According to r2SCAN, C on N's site with added H near the interface of pseudomorphic Al0.25Ga0.75N on GaN(0001) (4.2 Å from the Al₀.₂₅Ga₀.₇₅N/Ga-face GaN(0001) interface (interface 1), on the GaN side) (remark: one site in one model; this method missed its lab check) has a C-H bond distance, charge state 0 of 1.095 Å, a harmonic C-H stretching-mode wavenumber (q = 0) of 3017 cm⁻¹, an anharmonic C–H stretching frequency, charge state 0 of 2884 cm⁻¹, a harmonic C–deuterium stretch wavenumber, q = 0 of 2215 cm⁻¹ and an anharmonic C-D stretch wavenumber at charge state 0 of 2143 cm⁻¹. According to r2SCAN, a Si dangling bond (backed by two Si and one Ge, a centre of the Pb family) with added CH3 near the interface of SiO2 on Si0.75Ge0.25(001) strained to Si (0.9 Å into the Si0.75Ge0.25 from interface 1) (remark: one site in one model; its depth differs with its charge; this method missed its lab check) has a C-H bond distance, charge state 0 of 1.086 Å, a harmonic C-H stretching-mode wavenumber (q = 0) of 3140 cm⁻¹, an anharmonic C–H stretching frequency, charge state 0 of 3024 cm⁻¹, a harmonic C–deuterium stretch wavenumber, q = 0 of 2305 cm⁻¹ and an anharmonic C-D stretch wavenumber at charge state 0 of 2242 cm⁻¹.